| Compound | Space group | System | Functional | Result |
|---|---|---|---|---|
| Zn2GaPN4 | I-4, no. 82 | (001) in-plane biaxial strain of +3%, no out-of-plane cell relaxation | PBEsol+U | strain-induced change in total energy 22.28 meV/atom; average of the two in-plane principal stresses (tension taken as positive) 11.26 GPa |
| hexagonal La2O3 | P-3m1, no. 164 | ε_[11-20] = +1.5%, uniaxial | PBEsol | strain-induced change in total energy 0.996 meV/atom; applied uniaxial stress (σ > 0 for tension) 1.373 GPa |
| ZnAlBO4 | I-4, no. 82 | +0.8% isotropic strain within the (001) plane | vdW-DF-cx | strain-induced change in total energy 0.641 meV/atom; average of the two in-plane principal stresses (tension taken as positive) 1.422 GPa |
| aluminum gallium oxide (Al3GaO4) | P1, no. 1 | ε_[001] = +1.2%, uniaxial | SCAN+rVV10 | strain-induced change in total energy 0.861 meV/atom; applied uniaxial stress (σ > 0 for tension) 1.714 GPa |
| calcium oxide (CaO) | - | ε_[110] = +1.6%, uniaxial | rigid-ion Morse (force field) | strain-induced change in total energy 1.493 meV/atom; applied uniaxial stress (σ > 0 for tension) 2.197 GPa |
| scandium indium aluminum nitride (Sc3In3Al2N8) | P2/m, no. 10 | ε_[010] = -1%, uniaxial | r2SCAN | strain-induced change in total energy 1.202 meV/atom; applied uniaxial stress (σ > 0 for tension) -3.499 GPa |
| Ga5AlP4As2 | P3m1, no. 156 | ε_[11-20] = +1%, uniaxial | PBEsol | strain-induced change in total energy 0.761 meV/atom; applied uniaxial stress (σ > 0 for tension) 1.139 GPa |
| gallium aluminum nitride (GaAl2N3) | I-4m2, no. 119 | ε_[001] = -3%, uniaxial | PET-OMat-S+D3(BJ) (machine-learned potential) | strain-induced change in total energy 5.422 meV/atom; applied uniaxial stress (σ > 0 for tension) -4.997 GPa |